| Formula | Symmetry | Theory | Mean atomic volume [A^3/atom] |
|---|---|---|---|
| Cs₃RbH₄ | Pm3̄m | GGA-PBEsol | 30 |